DFT results

DFT (r2SCAN) run on RbNbF₃ (space group #221) finished: max. atomic moment = 1.53 μ_B, saturation magnetization = 0.00 T, energy change from FM to the most stable non-FM ordering = -101 meV per magnetic atom
DFT (PBE) run on InAs (space group P63/mmc) finished: computed bandgap energy = 0.00 eV; vs expt.: InAs (F-43m): band gap 0.35 eV (298 K)
DFT (r2SCAN) run on Lu3MgN (space group Pm-3m) finished: bulk modulus K = 87 GPa
DFT (r2SCAN) run on RbNiO₂ (space group #12) finished: mass density = 5.72 g cm⁻³, energy relative to the most stable decomposition products = 200 meV atom⁻¹, cohesive energy of the solid = 3.89 eV/atom
r2SCAN+rVV10 run on Cs2NaCeI6 (space group Fm-3m) finished: computed bandgap energy = 1.12 eV
r2SCAN+D3 run on Sb₂OCl₈ (space group #2) finished: magnetization M = 0.00 μB per atom
DFT (r2SCAN) run on LaHf₂NbO₈ (space group #3), no spin finished: mass density = 7.63 g cm⁻³, cohesive energy of the solid = 7.36 eV/atom
DFT (PBE) run on boron phosphate (BPO₄) (space group #7) finished: formation energy = -2.27 eV/atom
r2SCAN+U, by a search for non-collinear orders run on BaLaFe₃O₇ (space group #35) finished: M_tot (noncollinear) = 0.00 μB per formula unit
DD-r2SCANH run on cubic potassium hexafluorosilicate (space group #225) finished: lowest direct band-to-band transition energy minus band gap in DD-r2SCANH = 0.00 eV
r2SCAN+rVV10 run on CoPt3Sn2Se12 (space group P2/m) finished: magnetization M = 0.00 μB per atom
r2SCAN+rVV10 run on RbFe₂As₂ (space group #139) finished: formation energy = -0.35 eV/atom